When a Ga atom (neighbours O at 1.85, 1.87 and 1.91 Å; H at 1.58 Å; nearest metal Zn at 2.96 Å; 1.58 Å from the defect) at an O vacancy holding two H (charge +2; as one H on metal and a hydroxyl; the missing O was bonded to 1 Ga and 3 Zn; nearest metals Ga at 1.7 Å, Zn at 2.3 Å, Zn at 2.8 Å, Zn at 3.0 Å and Zn at 3.4 Å) in amorphous Ga-Zn mixed oxide with a molar Ga-to-Zn ratio of 1:2 is calculated with LAK ΔSCF on r²SCAN geometries (remark: not checked against measurements; a learned potential made the glass; without the cell's charged background, about 0.2 eV higher per unit of positive charge), the XPS chemical shift ΔEb of the Ga 2p level relative to its mean in the defect-free film is -0.01 eV.
We ran LAK ΔSCF on r²SCAN geometries on a Ga atom (neighbours O at 1.87, 1.87, 1.94, 1.99 and 2.07 Å; nearest metal In at 3.20 Å) in amorphous In-Ga mixed oxide with a molar In-to-Ga ratio of 3:1 (defect-free, quenched sample 5) (remark: not checked against measurements; a learned potential made the glass) and found that its XPS chemical shift ΔEb of the Ga 2p level relative to its mean in the defect-free film is 0.21 eV.
When a Ga atom (neighbours O at 1.81, 1.83, 1.83 and 1.84 Å; nearest metal Ga at 3.10 Å; 2.43 Å from the defect) at interstitial H (charge +1; as a hydroxyl; nearest metals Ga at 2.4 Å, Ga at 2.5 Å, In at 2.6 Å, In at 2.6 Å and In at 2.7 Å) in amorphous In-Ga mixed oxide with a molar In-to-Ga ratio of 1:1 is calculated with r²SCAN ΔSCF (remark: not checked against measurements; a learned potential made the glass; without the cell's charged background, about 0.2 eV higher per unit of positive charge), the XPS chemical shift ΔEb of the Ga 2p level relative to its mean in the defect-free film is 0.22 eV.
When a Ga atom (neighbours O at 1.78, 1.90 and 1.97 Å; H at 1.54 Å; nearest metal Ga at 2.94 Å; 1.54 Å from the defect) at an O vacancy with one H 4.3 Å away (charge +1; as H on metal; the missing O was bonded to 1 In and 2 Ga; the metals nearest to the vacant site are Ga at 1.9 Å, In at 2.0 Å, Ga at 2.3 Å, In at 2.9 Å and Ga at 3.5 Å) in amorphous In-Ga mixed oxide with a molar In-to-Ga ratio of 1:2 is calculated with r²SCAN ΔSCF (remark: not checked against measurements; a learned potential made the glass; without the cell's charged background, about 0.2 eV higher per unit of positive charge), the XPS chemical shift ΔEb of the Ga 2p level relative to its mean in the defect-free film is -0.02 eV.
We ran r²SCAN ΔSCF on HSE06 geometries on a Ga atom (bonded to 4 O at 1.93 to 2.12 Å; 1.5 Å from the defect's centre; 1.8 Å into the amorphous InGaZnO4 from the interface) at an O vacancy (charge 0; 0.9 Å into the amorphous InGaZnO4 from the interface) in a stack of a-HfO2/a-InGaZnO4 stack (remark: atoms' shifts narrowly missed their lab check; one small model of the interface) and found that its Ga 2p core-level shift (CLS) referenced to the same atom in the defect-free cell is -0.46 eV.
When a Ga atom (neighbours O at 1.90, 1.92, 1.95 and 2.07 Å; H at 1.60 Å; nearest metal Ga at 2.95 Å; 1.6 Å from the defect) at interstitial H (charge -1; as H on metal; nearest metals Ga at 1.6 Å, Ga at 2.3 Å, Ga at 3.0 Å, Ga at 3.1 Å and Ga at 3.2 Å) in amorphous Ga2O3 is calculated with r²SCAN ΔSCF (remark: not checked against measurements; a learned potential made the glass; usually not the lowest form at this charge; without the cell's charged background, about 0.2 eV higher per unit of positive charge), the XPS chemical shift ΔEb of the Ga 2p level relative to its mean in the defect-free film is -0.53 eV.
When a Ga atom (neighbours O at 1.87, 1.93, 2.00, 2.00 and 2.02 Å; nearest metal Ga at 2.77 Å; 2.17 Å from the defect) at an O vacancy (charge +2; the missing O was bonded to 1 In and 2 Ga; nearest metals In at 1.8 Å, Ga at 2.2 Å, Ga at 2.5 Å, In at 3.2 Å and Ga at 3.5 Å) in amorphous In-Ga-Zn oxide (In:Ga:Zn = 1:4:1) is calculated with LAK ΔSCF on r²SCAN geometries (remark: not checked against measurements; a learned potential made the glass; includes a lasting rearrangement of the glass; without the cell's charged background, about 0.2 eV higher per unit of positive charge), the XPS chemical shift ΔEb of the Ga 2p level relative to its mean in the defect-free film is 0.34 eV.
When a Ga atom (neighbours O at 1.86, 1.86 and 1.87 Å; H at 1.53 Å; nearest metal Ga at 2.94 Å; 1.53 Å from the defect) at an O vacancy holding one H (charge -1; as H on metal; the missing O was bonded to 3 Ga; nearest metals Ga at 1.8 Å, Ga at 1.8 Å, Ga at 2.0 Å, Ga at 3.3 Å and Ga at 3.6 Å) in amorphous In-Ga mixed oxide with a molar In-to-Ga ratio of 1:5 is calculated with LAK ΔSCF on r²SCAN geometries (remark: not checked against measurements; a learned potential made the glass; metals trap two of the electrons, and in HSE06 such forms are almost never as stable as charge +1; without the cell's charged background, about 0.2 eV higher per unit of positive charge), the XPS chemical shift ΔEb of the Ga 2p level relative to its mean in the defect-free film is -0.54 eV.
When a Ga atom (neighbours O at 1.81, 1.86, 1.89 and 1.89 Å; nearest metal Zn at 3.06 Å) in amorphous oxide with a metal composition of In:Ga:Zn = 2:1:3 (defect-free, quenched sample 6) is calculated with LAK ΔSCF on r²SCAN geometries (remark: not checked against measurements; a learned potential made the glass), the XPS chemical shift ΔEb of the Ga 2p level relative to its mean in the defect-free film is 0.34 eV.
We ran r²SCAN ΔSCF on HSE06 geometries on a Ga atom (bonded to 1 H at 1.78 Å and 4 N at 1.97 to 2.02 Å; bonded to the added H; 4.2 Å into the GaN from the interface at the N face (000-1) of GaN) at interstitial H (charge -1; 4.9 Å into the GaN from the interface at the N face (000-1) of GaN) in a stack of Al2SiO5 on GaN(0001) (remark: atoms' shifts narrowly missed their lab check; one small model of the interface) and found that its ΔEB(Ga 2p) with respect to the mean EB inside the GaN without the defect is -0.67 eV.
When a Ga atom (neighbours O at 1.85, 1.87, 1.99 and 2.26 Å; H at 1.57 Å; nearest metal Ga at 3.12 Å; 1.57 Å from the defect) at an O vacancy holding one H (charge -1; as H on metal; the missing O was bonded to 1 In, 2 Ga and 1 Zn; nearest metals Ga at 1.8 Å, Ga at 2.2 Å, In at 2.5 Å, Ga at 3.0 Å and Zn at 3.2 Å) in amorphous oxide with a metal composition of In:Ga:Zn = 3:2:1 is calculated with LAK ΔSCF on r²SCAN geometries (remark: not checked against measurements; a learned potential made the glass; it may ionize in a larger cell; metals trap two of the electrons, and in HSE06 such forms are almost never as stable as charge +1; includes a lasting rearrangement of the glass; without the cell's charged background, about 0.2 eV higher per unit of positive charge), the XPS chemical shift ΔEb of the Ga 2p level relative to its mean in the defect-free film is -0.03 eV.
We ran HSE06 ΔSCF on r²SCAN geometries on Sn on P's site in zinc-blende GaP [F-43m] (charge -1, atom: Ga with 3 P at 2.36 Å and 1 Sn at 2.50 Å, 2.5 Å from the defect) (remark: such values missed their lab check, which had only other elements; one k-point can split like atoms by about 0.3 eV) and found that its Ga 2p core-level binding energy shift from the defect-free crystal is -0.82 eV.
When a Ga atom (with a share of the trapped electrons; neighbours O at 1.86, 1.95 and 2.01 Å; nearest metal Zn at 2.42 Å; 1.7 Å from the defect) at an O vacancy with one H 2.3 Å away (charge -1; as H on metal; the missing O was bonded to 2 Ga and 1 Zn; the metals nearest to the vacant site are Zn at 1.2 Å, Ga at 1.7 Å, Ga at 2.5 Å, Ga at 3.0 Å and Ga at 3.1 Å) in amorphous Ga-Zn mixed oxide with a molar Ga-to-Zn ratio of 2:1 is calculated with HSE06 ΔSCF on r²SCAN geometries (remark: not checked against measurements; a learned potential made the glass; metals trap two of the electrons; without the cell's charged background, about 0.2 eV higher per unit of positive charge), the XPS chemical shift ΔEb of the Ga 2p level relative to its mean in the defect-free film is -0.68 eV.
When a Ga atom (with a share of the trapped electrons; neighbours O at 1.86, 1.88 and 1.96 Å; nearest metal In at 2.78 Å; 1.81 Å from the defect) at an O vacancy (charge 0; the missing O was bonded to 2 In and 1 Ga; nearest metals In at 1.7 Å, Ga at 1.8 Å, In at 2.6 Å, Zn at 3.7 Å and Ga at 3.8 Å) in amorphous oxide with a metal composition of In:Ga:Zn = 10:1:1 is calculated with LAK ΔSCF on r²SCAN geometries (remark: not checked against measurements; a learned potential made the glass), the XPS chemical shift ΔEb of the Ga 2p level relative to its mean in the defect-free film is 0.14 eV.
We ran r²SCAN ΔSCF on F on O's site next to Ga on Mg's site in MgO [Fm-3m] (charge 0, atom: Ga with 5 O at 2.10 to 2.29 Å and 1 F at 2.55 Å, part of the defect) (remark: such values missed their lab check, which had only other elements) and found that its Ga 2p core-level shift with respect to Ga_Mg in the +1 charge state is -1.98 eV, its initial-state component of the Ga 2p XPS chemical shift, referenced to gallium substituting for magnesium in the +1 charge state is -1.53 eV and its final-state screening term in ΔEB(Ga 2p) relative to Ga_Mg(q = +1) is -0.45 eV.
When a Ga atom (neighbours O at 1.89, 1.91, 1.94 and 1.99 Å; H at 1.67 Å; nearest metal Ga at 2.88 Å; 1.67 Å from the defect) at interstitial H (charge -1; as H on metal; nearest metals Ga at 1.7 Å, Zn at 1.7 Å, Zn at 2.7 Å, Ga at 3.3 Å and Ga at 3.3 Å) in InGaZnO4 (amorphous) is calculated with r²SCAN ΔSCF (remark: not checked against measurements; a learned potential made the glass; usually not the lowest form at this charge; includes a lasting rearrangement of the glass; without the cell's charged background, about 0.2 eV higher per unit of positive charge), the XPS chemical shift ΔEb of the Ga 2p level relative to its mean in the defect-free film is -0.02 eV.
We ran PBEsol ΔSCF on HSE06 geometries on a Ga atom (bonded to 3 N at 1.96 to 2.00 Å; 1.9 Å from the defect's centre; 6.1 Å into the Al0.25Ga0.75N from the interface at the N face (000-1) of GaN) at an N vacancy (charge 0; spin moment 1 μB; 6.1 Å into the Al0.25Ga0.75N from the interface at the Ga face (0001) of GaN) in a stack of coherent epitaxial film of Al0.25Ga0.75N on the (0001) surface of GaN (remark: atoms' shifts narrowly missed their lab check; one small model of the interface; the alloy is an ordered stand-in; the mean of any spin-split line) and found that its Ga 2p core-level shift (CLS) referenced to the same atom in the defect-free cell is -0.30 eV.